tetragonal Ti2Ru3Ga (space group P4/mmm)
functional: r2SCAN
titanium 3d occupation number per atom: 2.7
occupied Ti 3d band center relative to the Fermi level: -2.31 eV
ruthenium 4d occupation number per atom: 7.4
occupied Ru 4d band center relative to the Fermi level: -2.37 eV
gallium 4s occupation number per atom: 1.0
occupied Ga 4s band center relative to the Fermi level: -7.28 eV

Ca2Rh3As2 (space group C2/m)
functional: r2SCAN
rhodium 4d occupation number per atom: 8.5
occupied Rh 4d band center relative to the Fermi level: -2.36 eV
arsenic 4s occupation number per atom: 1.6
occupied As 4s band center relative to the Fermi level: -12.04 eV
arsenic 4p occupation number per atom: 3.8
occupied As 4p band center relative to the Fermi level: -4.28 eV